Crystal	Symmetry	Functional	Result
GeRu₃Te₂	#194	r²SCAN	energy of formation -0.01 eV per atom
BaLiTeF	#129	r²SCAN+rVV10	energy of formation -2.61 eV per atom
NbTi₃LaN₅	#36	r²SCAN	density 5.90 g/cm³; energy above competing phases 214 meV/atom; cohesive energy 6.37 eV/atom; states at Fermi level 0.27 per eV per atom
(011̄2) Pt₇Ni₉ surface	#166	r²SCAN	surface energy 1.79 J/m²